Simulation summary

Within DFT (PBEsol), FeNi₃S₄ (P4̄3m) is found to have a magnetization M of 0.1 Bohr magnetons per atom.

Within DFT (LDA), CdMn₃Se₂Te₂ (R3m) (pressurized to 2 GPa) (remark: not the ground state) is found to have a magnetization M of 1.8 Bohr magnetons per atom.

MgV₂O₅ (Cmcm) (+3.38% shear deformation between [001] and [100]) was studied in DFT (PBEsol), where its magnetization M equals 0.2 Bohr magnetons per atom.

Within DFT (r2SCAN), La₃TiAl₂O₉ (P3̄m1) is found to have a magnetization M of 0.1 Bohr magnetons per atom.

hexagonal CsVCl₃ was studied in DFT (LDA), where its magnetization M equals 0.5 Bohr magnetons per atom.

Within DFT (r2SCAN), SrCaRh2O6 (C2/m) is found to have a magnetization M of 0.2 Bohr magnetons per atom.

Within DFT (r2SCAN), TaFePd₄ (Cmmm) is found to have a magnetization M of 0.0 Bohr magnetons per atom.

Within HISS, VSe (P6₃/mmc) (-2.4% (101̄0) biaxial strain) (remark: not the ground state) is found to have a magnetization M of 1.5 Bohr magnetons per atom.

Within LAK, a sheet of CrOCl (-0.5% uniaxial strain in its plane, at right angles to a shortest lattice vector) is found to have a magnetization M of 1.0 Bohr magnetons per atom.

CuZrF₆ (P2/c) was studied in TASK, where its magnetization M equals 0.1 Bohr magnetons per atom.

Within rMS-RPBEl, AgMnTe₂ (Cm) is found to have a magnetization M of 0.0 Bohr magnetons per atom.

FeCo₉Pd₂ (P3m1) was studied in hybrid DFT (HSE06), where its magnetization M equals 1.8 Bohr magnetons per atom.